r2SCAN gives an O atom (bonded to 2 In and 1 Ga; 2.89 Å from the defect) at an O vacancy holding one H (charge +1; as H on metal; the missing O was bonded to 2 Ga and 1 Zn; nearest metals Ga at 1.8 Å, Zn at 2.0 Å, Ga at 2.8 Å, In at 2.9 Å and In at 3.4 Å) in amorphous InGaZnO₄ (remark: not checked against measurements; a learned potential made the glass; includes a lasting rearrangement of the glass; without the cell's charged background, about 0.2 eV higher per unit of positive charge; with the core hole its sign may differ) an initial-state O 1s core-level binding energy shift relative to the O average in the defect-free film of -0.48 eV and an initial-state oxygen 1s core-electron binding energy minus that of the same atom without the defect of 0.04 eV.